compound & symmetry & functional & remark & energy of mixing from KGaH and RbGaH in the R-3m structure [meV/atom] \\
\hline
RbK3Ga4H4 & Pm & DFT-PBEsol & - & 1.514 \\
Ga$_2$KRbH$_2$ & Cm & HSE12 & doubtful: it includes the strain energy of another functional's geometry & 2.073 \\